ClF3(ads) on surface-fluorinated α-phase Al2O3(0001) with 15.3 bridging F per 100 Å², coverage 0.73 per nm², intact by r2SCAN+rVV10 → min. nonbonded d(Cl···F), Cl in adsorbate, F in surface 2.98 Å, largest change in Cl-F bond length on adsorption 0.007 Å